| compound | method | remark | O-Si distance in the transition state (breaking bond) [Å] | magnitude of the transition state's imaginary frequency (rigid slab) [cm-1] | net Bader charge on the adsorbate in the transition state [e] | zero-point correction to the forward barrier [eV] |
|---|---|---|---|---|---|---|
| fragmentation of surface-bound SiI$_3$OH into surface-bound SiI$_3$ and OH on the silicon-terminated (10$\bar{1}$1) face of MoSi$_2$ in its hexagonal form | rev-vdW-DF2 | the surface itself rearranges | 1.74 | 89 | -0.24 | -0.01 |